Crystal  Symmetry  Case  Theory  Remark  Result
Sn3CuAu2  P6322, hexagonal  (11-20) surface, 7.4 Å film  PBEsol  doubtful  density of states within about 0.2 eV of the Fermi level 0.547 states/eV per atom
SnTi2  Pnma, orthorhombic  (001) surface, 17.1 Å film  r²SCAN  -  density of states within about 0.2 eV of the Fermi level 1.044 states/eV per atom
Cu5Pt6Sb  Immm, orthorhombic  (001) surface, 5.9 Å film  r²SCAN  -  density of states within about 0.2 eV of the Fermi level 0.619 states/eV per atom
AlGaZn2Ca  -  (100)-oriented film, about 10 Å thick ({100} on the underlying tetragonal axes), with Cd for the outermost Al  PBEsol  -  density of states within about 0.2 eV of the Fermi level 0.503 states/eV per atom
AlZn2AgSc4  R-3m, rhombohedral  (10-10) surface, 5.5 Å film  r²SCAN  -  density of states within about 0.2 eV of the Fermi level 0.921 states/eV per atom
VNb2Ta3C6  C2/m, monoclinic  (010) surface, 9.3 Å film  HSE06  -  density of states within about 0.2 eV of the Fermi level 0.273 states/eV per atom
Nb2Ru3In  P4/mmm  (110) surface, 9.0 Å film  PBEsol  -  density of states within about 0.2 eV of the Fermi level 0.550 states/eV per atom
Ta5Mo4Ni  P4/mmm  (101) surface, 9.4 Å film  r2SCAN+rVV10  -  density of states within about 0.2 eV of the Fermi level 0.936 states/eV per atom
Au4Y2Mg3  -  (10-10)-oriented film, about 8 Å thick (on the ordered crystal's own axes), with Cu for the outermost Au  PBEsol  -  density of states within about 0.2 eV of the Fermi level 0.533 states/eV per atom
MnFePtNi3  P4mm  (110) surface, 3.7 Å film  PBEsol  -  density of states within about 0.2 eV of the Fermi level 1.019 states/eV per atom; spin polarisation near the Fermi level -48.30 %; largest spin moment on one atom 3.776 μB
FeV4Ge3  I4/mcm, tetragonal  (101) surface, 8.5 Å film  BEEF-vdW  -  density of states within about 0.2 eV of the Fermi level 0.785 states/eV per atom; spin polarisation near the Fermi level 4.82 %; largest spin moment on one atom 2.419 μB
Pt4Sc5Mg  P4/mmm, tetragonal  -  r²SCAN  doubtful  density of states within about 0.2 eV of the Fermi level 0.617 states/eV per atom
Ga4Ni2Ca3  C2/m, monoclinic  (010) surface, 4.3 Å film  PBEsol  -  density of states within about 0.2 eV of the Fermi level 0.565 states/eV per atom
VNbO4  Cmm2  (010) surface, 10.0 Å film  r²SCAN  -  density of states within about 0.2 eV of the Fermi level 0.325 states/eV per atom; spin polarisation near the Fermi level 96.16 %; largest spin moment on one atom 1.526 μB
U2Co3Si  P63/mmc  (10-10) surface, 13.1 Å film  PBEsol  -  density of states within about 0.2 eV of the Fermi level 1.660 states/eV per atom; spin polarisation near the Fermi level 10.19 %; largest spin moment on one atom 1.270 μB
Ni2Ta3  I4/mmm, tetragonal  (110) surface, 4.5 Å film  HSEsol  -  density of states within about 0.2 eV of the Fermi level 0.800 states/eV per atom